DFT results

| crystal | space group | functional | result |
|---|---|---|---|
| ScMgRhCu | F-43m | DFT-r2SCAN | interband imaginary permittivity ε″ at 0.5 eV 100; interband imaginary permittivity ε″ at 0.75 eV 50; interband imaginary permittivity ε″ at 1 eV 20; interband imaginary permittivity ε″ at 1.25 eV 10; interband imaginary permittivity ε″ at 1.5 eV 9.3; interband imaginary permittivity ε″ at 2 eV 7.5 |
| BaIr2Zn2 | I4/mmm | DFT-r2SCAN | interband imaginary permittivity ε″ at 0.5 eV 21; interband imaginary permittivity ε″ at 0.75 eV 19; interband imaginary permittivity ε″ at 1 eV 22; interband imaginary permittivity ε″ at 1.25 eV 24; interband imaginary permittivity ε″ at 1.5 eV 27; interband imaginary permittivity ε″ at 2 eV 31 |
| Ca3Cu2Zn2Si4 | Immm | DFT-r2SCAN | interband imaginary permittivity ε″ at 3 eV 13; interband imaginary permittivity ε″ at 5 eV 9.3 |
| Ni2ZnAl | Fm-3m | DFT-r2SCAN | interband imaginary permittivity ε″ at 3 eV 4.9; interband imaginary permittivity ε″ at 5 eV 7.3 |